With CCSD(T)//ωB97X-D3(BJ), we obtain for the gas-phase dissociative ionization e⁻ + SiMe3(StBu) → SiMe2(StBu)⁺ + CH3 + 2 e⁻ (remark: not checked against measurements) a thermochemical onset at 0 K of 9.69 eV. Calculations on the etch step (*Ge)GeF3 + H2O(g) → *GeH + GeF3(OH)(g) (H2O breaking the last Ge-Ge back bond; once the site has reacted with 2 HF) on Ge(111) surface with each topmost Ge atom bonded to one H atom (lateral cell size: 1.25 nm²) with transition-state theory on HSE06-D3(BJ)//r2SCAN+rVV10 (remark: r2SCAN+rVV10 missed its lab check on barriers; its electronic state is in doubt) yield a log10(r/s⁻¹) for barrier crossing per vacant site from the gas at 1 Torr and 25 °C of -28.1, a log10(r/s⁻¹) for barrier crossing per vacant site from the gas at 1 Torr and 250 °C of -14.5, a log10(r/s⁻¹) for barrier crossing per vacant site from the gas at 1 Torr and 600 °C of -7.1, a log10 of the rate constant in s⁻¹ for reaction from the adsorbed state at 25 °C of -23.3, a log10 of the rate constant in s⁻¹ for reaction from the adsorbed state at 250 °C of -8.1 and a log10 of the rate constant in s⁻¹ for reaction from the adsorbed state at 600 °C of 0.0. With LAK ΔSCF on r2SCAN geometries, we obtain for an In atom (with a share of the trapped electrons; neighbours O at 2.12, 2.16, 2.19, 2.34 and 2.38 Å; nearest metal In at 2.77 Å; 2.69 Å from the defect) at interstitial H (charge -1; as a hydroxyl; nearest metals Ga at 2.5 Å, In at 2.5 Å, In at 2.7 Å, In at 2.7 Å and In at 2.8 Å) in amorphous In-Ga oxide (In:Ga = 1:1) (remark: not checked against measurements; a learned potential made the glass; it may ionize in a larger cell; metals trap two of the electrons, and in HSE06 such forms are almost never as stable as charge +1; includes a lasting rearrangement of the glass; without the cell's charged background, about 0.2 eV higher per unit of positive charge) an indium 3d core-level binding energy minus its mean value in the film without defects of -0.29 eV. Calculations on the (0001) facet of beryllium monoxide (BeO) in P63mc (wurtzite, 21.9 Å slab relaxed in a 1×1 surface cell, cleaved between planes 1.65 Å apart, O-terminated face (opposite face Be-terminated), Be atom 0.32 Å below the outermost atom) with r2SCAN (remark: may depend on the slab's thickness) yield a vertical shift from the bulk lattice site (positive towards the vacuum) of 0.13 Å, an in-plane shift Δr∥ from the bulk lattice site of 0.00 Å, a net Bader charge of 1.73 e, a nearest Be–O separation of 1.588 Å and a magnetic moment on the atom of 0.02 μB. Calculations on an O atom (bonded to 1 In and 3 Zn; 3.86 Å from the defect) at interstitial H (charge -1; as a hydroxyl; nearest metals Zn at 2.2 Å, Zn at 2.2 Å, Zn at 2.6 Å, In at 2.7 Å and In at 2.9 Å) in amorphous In-Zn-O with In:Zn = 1:2 with LAK on r2SCAN geometries (remark: such values missed their lab check; a learned potential made the glass; it may ionize in a larger cell; metals trap two of the electrons, and in HSE06 such forms are almost never as stable as charge +1) yield a C_Q(¹⁷O) of -1.10 MHz. With ωB97X-D3(BJ), we obtain for gas-phase ligand exchange between SiF4 and AlI3 to form SiF3I and AlFI2 an activation entropy at 298 K and 1 bar relative to the separated reactants on the singlet surface of -162.3 J/(mol K) and a ZPE(TS) − ΣZPE(isolated reactants) for the singlet path of 1.3 kJ mol⁻¹. Calculations on the reaction AlI2* + NiCl2* → AlClI2* + NiCl* on Al-terminated Ni2Al3(10-11) with harmonic transition-state theory on rev-vdW-DF2 (remark: this method missed its lab check on barriers; close to its periodic image, so may depend on the cell's size; the barrier may be far too high, as the top wasn't joined to the reactant; no saddle, as the path falls straight to the products) yield a log₁₀(k1/s⁻¹), forward step, per site with θ = 1 for each adsorbed reactant, T = 200 °C of 7.0, a log₁₀(k1/s⁻¹), forward step, per site with θ = 1 for each adsorbed reactant, T = 300 °C of 7.9, a log₁₀(k1/s⁻¹), forward step, per site with θ = 1 for each adsorbed reactant, T = 400 °C of 8.5 and a base-10 logarithm of the per-site reverse rate constant in s⁻¹ at 300 °C and unit coverages of 5.1. With r2SCAN+rVV10, we obtain for a short-circuited IrAl(110)/HfO2(001)/IrAl(110) capacitor with a ferroelectric Pca2_1 film (8 cation planes thick, CsCl-type IrAl strained to fit the film, abrupt single-domain model, polarization counted from cubic fluorite, polarized from bottom to top, with one O moved from the film's outermost layer into the electrode at the bottom interface, one per 79 Å², neutral cell, planes counted from the interface that the polarization points away from) (remark: not checked against measurements) a N(EF) in cation plane 1 of 0.069 per eV per cation, a N(EF) in cation plane 2 of 0.0032 per eV per cation, a N(EF) in cation plane 3 of 0.00029 per eV per cation, a N(EF) in cation plane 4 of 1.8e-05 per eV per cation, a N(EF) in cation plane 5 of 2.3e-05 per eV per cation and a N(EF) in cation plane 6 of 0.00029 per eV per cation. With HSE06, we obtain for the oxygen-vacancy–fluorine complex near the interface of Al2SiO5-capped GaN(0001) (1.1 Å into amorphous Al2SiO5 from interface 2 (N face, (000-1), of GaN)) (remark: one site in one model; a lower structure may be missing; not checked against measurements) an E_bind(F) (relative to the isolated atom, εF at the VBM of GaN, positive if exothermic) of 3.55 eV and a binding energy with respect to free atomic fluorine for a mid-gap Fermi level in GaN (positive means favourable) of 5.15 eV. With RPBE, we obtain for nickel monogermanide (NiGe) in Pnma (MnP prototype, b < a < c setting, pure shear stress on (010) along [001], other strains free to relax) (remark: the same calculation in r2SCAN missed its lab check) an ideal shear strength (first maximum of the true stress) of 4.57 GPa. With r2SCAN, we obtain for an O atom (bonded to 1 In and 2 Ga; 3.00 Å from the defect) at an O vacancy holding one H (charge +1; as H on metal; the missing O was bonded to 1 In, 1 Ga and 1 Zn; nearest metals Ga at 1.8 Å, In at 2.1 Å, Zn at 2.3 Å, Ga at 3.1 Å and In at 3.7 Å) in amorphous In-Ga-Zn oxide (In:Ga:Zn = 3:2:1) (remark: not checked against measurements; a learned potential made the glass; without the cell's charged background, about 0.2 eV higher per unit of positive charge; with the core hole its sign may differ) an initial-state chemical shift of the O 1s binding energy from its mean in the defect-free film of -0.08 eV and a ΔEB(O 1s, initial state) with respect to the same site in the defect-free cell of 0.27 eV. With optB88-vdW//rev-vdW-DF2, we obtain for adsorbed CH2OH on Rh(211) (cyclopentadienyl precoverage 1.7 nm⁻²) (periodic surface cell of 1.78 square nanometres) (remark: the same calculation in rev-vdW-DF2 missed its lab check on clean surfaces; the search may have missed a lower arrangement of the layer) a formation energy taking CH4(g), H2O(g) and H2(g) as reference states of 0.63 eV. With r2SCAN molecular dynamics, we obtain for a primary knock-on boron atom in boron nitride (BN) in F-43m (184-atom simulation box at 0 K, one trajectory at recoil energy 35.7 eV, 4 bonded N neighbours, knock-on direction tilted approx. 3° from [100] and 53° from the direction towards one of them, B atom 3.6 Å forward along the recoil axis and 0.2 Å off it) a PKA displacement at t = 2.23 fs of 0.55 Å, a PKA displacement at t = 3.14 fs of 0.76 Å, a PKA displacement at t = 4.56 fs of 1.07 Å, a PKA displacement at t = 7.15 fs of 1.61 Å, a PKA displacement at t = 10.5 fs of 2.23 Å and a PKA displacement at t = 15.46 fs of 2.76 Å. Calculations on an O atom (in CO2; bonded to C, and to 2 Hf of the surface) of reacted CO2 (turned into CH2NO2 (with NH2 from the slab, on Hf)) on aminated m-HfO2(001) (3.8 μ-NH2 nm⁻², 3.8 μ-OH nm⁻²) (at a coverage of 0.95/nm²) with HSE06 ΔSCF on r2SCAN+rVV10 geometries (remark: its lab check passed, but had no case like this; the surface is metastable, as it has a lower form; other products may be lower) yield an O 1s binding energy (referenced to the vacuum level of the adsorbate-free surface, calibrated to one measured line) of 536.85 eV and an O 1s binding energy shift relative to the substrate peak of 2.16 eV. Calculations on a Ga atom (bonded to 4 O; 3.31 Å from the defect) at interstitial H (charge +1; as a hydroxyl; nearest metals Ga at 2.3 Å, Ga at 2.3 Å, Ga at 2.5 Å, Ga at 2.5 Å and Ga at 3.1 Å) in a-Ga2O3 with r2SCAN (remark: not checked against measurements; a learned potential made the glass; without the cell's charged background, about 0.2 eV higher per unit of positive charge; with the core hole its sign may differ) yield an initial-state chemical shift of the Ga 1s binding energy from its mean in the defect-free film of 0.49 eV and a ΔEB(Ga 1s, initial state) with respect to the same site in the defect-free cell of 0.05 eV. Calculations on Co_4 on clean monoclinic WO3(001) (unreacted on the surface) with HSE06+D3(BJ)//r2SCAN+rVV10 (remark: the same calculation in r2SCAN+rVV10 missed its lab check; an atom lies within the surface; the heaped form may be barely stable, or a saddle) yield a total energy difference, heaped or upright configuration minus flat-lying configuration of -0.17 eV. Calculations on the reaction O-H* + SiHCl3 → O-SiHCl2* + HCl (first ligand exchange) on amorphous InGaZnO4 with 6.9 OH per nm² (1.16 nm² cell) with transition-state theory on HSE06-D3(BJ)//r2SCAN+rVV10 (remark: r2SCAN+rVV10 missed its lab check on barriers; a higher saddle may lie on the way; one patch of a glass that a learned potential made) yield a log10(r/s⁻¹) per free site from the gas at 1 Torr and 300 °C of 3.8 and a log10(r/s⁻¹) per free site from the gas at 1 Torr and 400 °C of 3.4. With r2SCAN+rVV10//rev-vdW-DF2, we obtain for O* on Si-terminated Mo3Si(110) pre-covered with 17.7 Si nm⁻² (periodic surface cell of 1.35 square nanometres) (remark: the same calculation in rev-vdW-DF2 missed its lab check on clean surfaces; the search may have missed a lower arrangement of the layer) a formation energy referenced to gas-phase H2O and H2 of -1.65 eV and a change in E_ads with respect to the pristine surface (positive = less strongly bound) of -1.05 eV. Calculations on a shorted capacitor of tetragonal (P4mm) BaTiO3 (001) on SrO-ended SrRuO3(001) and under Ag(001) (17 cation planes thick, ending in TiO2, cubic perovskite SrRuO3 and fcc Ag strained to fit the film, abrupt single-domain model, polarized away from the top interface, reached by spontaneous reversal from the opposite polarity) with LDA on r2SCAN+rVV10 geometries (remark: not checked against measurements; sensitive to spin; carriers spilled into the film in r2SCAN+rVV10, so barriers and fields reflect a pinned band edge, not the interface) yield an out-of-plane electric field in the film (negative when opposite to the polarization) of 0.2 MV/cm. Calculations on the SiH2I2 + (CH3)2NNH2 → SiH2INHN(CH3)2 + HI TS (protolysis, gas phase) (on the singlet surface) with ωB97X-D3(BJ) yield a r_Si–I (breaking bond) of 3.77 Å, a bond order (Mayer) of the Si–I bond undergoing cleavage of 0.06, a r_H–N (breaking bond) of 1.40 Å, a bond order (Mayer) of the H–N bond undergoing cleavage of 0.29, an interatomic distance R(Si-N) of the incipient bond of 1.77 Å and a Mayer bond order between the bond-forming Si and N atoms of 1.00. With r2SCAN-D4//ωB97X-D3(BJ), we obtain for gaseous Ti(OMe)4(AsH3) (name: (arsine)tetramethoxotitanium) (remark: not checked against measurements) an ionisation energy (vertical) of 8.64 eV, an adiabatic ionization potential (cation consists of loosely bound fragments) of 7.16 eV, an adiabatic EA (anion relaxes to weakly associated fragments) of 0.17 eV and a VDE of the anionic complex of weakly interacting fragments of 0.89 eV. With PBEsol on r2SCAN+rVV10 geometries, we obtain for a shorted PbZr0.5Ti0.5O3-based FeCAP (P4mm phase, (001) orientation) with V(001) electrodes (16 cation planes thick, ending in (Zr,Ti)O2 below and PbO above, ordered alloy, bcc V strained to fit the film, single domain) (remark: not checked against measurements; the electrode is strained by up to 5.3%; an interface reacted; an energy is sensitive to spin) a Eup − E_down per unit area of 1.02 J/m2. Calculations on an O atom (bonded to 3 Ga; 3.53 Å from the defect) at interstitial H (charge +1; as a hydroxyl; nearest metals Ga at 2.4 Å, Zn at 2.5 Å, Zn at 2.5 Å, Zn at 2.7 Å and Zn at 2.7 Å) in amorphous Ga-Zn oxide (Ga:Zn = 1:2) with r2SCAN (remark: not checked against measurements; a learned potential made the glass; includes a lasting rearrangement of the glass; without the cell's charged background, about 0.2 eV higher per unit of positive charge; with the core hole its sign may differ) yield an initial-state chemical shift of the O 1s binding energy from its mean in the defect-free film of 0.01 eV and a ΔEB(O 1s, initial state) with respect to the same site in the defect-free cell of 0.15 eV. Calculations on a gain peak (mostly the C-H stretch of CH3 bonded to N; the 4th highest in wavenumber of 4 such) in the infrared difference spectrum (after less before, reacting groups only, field normal to the surface, 20 cm-1 line width) of the step Ta(NMe2)5 → Ta(NMe2)4* + NMe2* on bare Ru(0001) (1.0 nm² cell) with r2SCAN+rVV10 (remark: such values missed their lab check in r2SCAN+rVV10; the product may have lower forms) yield a harmonic vibrational frequency of 2953 cm^-1. With HSE06, we obtain for Mg on Si's site next to interstitial C in 4H-SiC in P63mc (on the quasi-cubic site of Si, net spin 0 μB at charge +2 and 1 μB at charge +1, in a metastable form at charge +2) (remark: it has rearranged away from the named sites; the same atoms are lower as another defect; such energies were too low in their lab check) a vertical emission energy for radiative capture of an electron by the defect in charge state +2 of 2.25 eV and a Franck-Condon photoionization energy for hole release from charge +2 of 0.89 eV. With B3LYP-D4/C-PCM with no outer waters, we obtain for aqueous [Ga(C2H3O2)3(H2O)3] (octahedral, singlet, ligand bound by 3 carboxyl O; ligand, in any protonation state: acetate) an O–H bond length of the H with the most positive partial charge of 0.972 Å, a zero-point vibrational energy of 600.4 kJ mol⁻¹ and a Ga coordination number of 6. Calculations on a Ga atom (bonded to 5 O; 2.60 Å from the defect) at interstitial H (charge +1; as a hydroxyl; nearest metals Ga at 2.3 Å, Ga at 2.4 Å, Ga at 2.6 Å, Ga at 3.3 Å and Ga at 3.3 Å) in amorphous Ga-Zn oxide (Ga:Zn = 2:1) with r2SCAN (remark: not checked against measurements; a learned potential made the glass; without the cell's charged background, about 0.2 eV higher per unit of positive charge; with the core hole its sign may differ) yield an initial-state chemical shift of the Ga 1s binding energy from its mean in the defect-free film of 0.18 eV and a ΔEB(Ga 1s, initial state) with respect to the same site in the defect-free cell of 0.14 eV. With optB88-vdW//rev-vdW-DF2, we obtain for the reaction Al(CH3)3* → Al(CH3)2* + CH3* on Al-terminated Al3Ti(110) precovered with 3.6 N(CH3)2 per nm² (periodic surface cell of 1.4 square nanometres) (remark: the same calculation in rev-vdW-DF2 missed its lab check on clean surfaces' barriers; the layer rearranges into a higher form than its reference, and a lower one may exist; an adsorbed state may be short-lived; the barrier may be far too high, as the top wasn't joined to the reactant; no saddle, as the path falls straight to the products; further bonds break past the saddle) a proposed-path E_max relative to infinitely separated product adsorbates of 1.12 eV. Calculations on a pair made of aluminum-site magnesium and aluminum-site magnesium in theta-aluminum(III) oxide (charge +1, spin 3/2, on the Al site with 4 O at a mean 1.77 Å and the Al site with 6 O at a mean 1.93 Å, about C1 symmetry, nucleus: O with 2 Al at 1.82 to 1.92 Å and 1 Mg at 1.93 Å, 3.1 Å from the atom with the most spin) with PBEsol on HSE06 geometries yield an isotropic part of the ¹⁷O hyperfine tensor of -8.46 MHz, an anisotropic part b of the ¹⁷O hyperfine interaction (A∥ = a_iso + 2b) of -24.4 MHz, an eQV_zz/h at the ¹⁷O nucleus of -6.12 MHz and a spin-up minus spin-down electron count in the atom's Voronoi cell of 0.469 electrons. Calculations on a shorted capacitor of polar (Pca21) Hf0.5Zr0.5O2 (001) between O-ended IrO2(100) electrodes (8 cation planes thick, ordered alloy, rutile IrO2 strained to fit the film, abrupt single-domain model, polarization counted from cubic fluorite, with 1/2 O added and 1/2 H added for each outermost cation at its top interface, polarized toward the top interface) with PBEsol with a finer k-mesh on r2SCAN+rVV10 geometries (remark: not checked against measurements; the reference film became distorted at an interface; includes any change in the interface's reconstruction) yield an energy of OH addition to the stoichiometric interface with respect to O2 and H2 at 0 K, uncorrected of -2.31 eV per OH added. With HSE06 on r2SCAN geometries, we obtain for an In atom (bonded to 5 O; 3.07 Å from the defect) at interstitial H (charge -1; as H on metal; nearest metals Zn at 1.6 Å, Zn at 1.7 Å, Zn at 2.4 Å, Zn at 2.5 Å and In at 3.1 Å) in amorphous In-Zn oxide (In:Zn = 1:5) (remark: such values missed their lab check, which had only other elements; a learned potential made the glass; usually not the lowest form at this charge; the sign means little, as η is near 1) an indium-115 quadrupolar coupling C_Q of -116 MHz. Calculations on a pair made of oxygen-site carbon and hafnium-site yttrium in ordered Hf0.5Zr0.5O2 in Pc (polar orthorhombic phase, Hf and Zr in alternate (001) planes, charge 0, spin 1/2, on the O site with 2 Hf and 2 Zr at a mean 2.19 Å, about C1 symmetry, nucleus: O with 2 Zr at 2.10 to 2.17 Å, 1 Hf at 2.18 Å and 1 Y at 2.23 Å, 2.89 Å from the atom with the most spin) with r2SCAN on HSE06 geometries (remark: this charge is never the stable one; in a test radical the isotropic part was over 25% off the all-electron value) yield an isotropic part of the ¹⁷O hyperfine tensor of -6.90 MHz and an anisotropic part b of the ¹⁷O hyperfine interaction (A∥ = a_iso + 2b) of -2.36 MHz.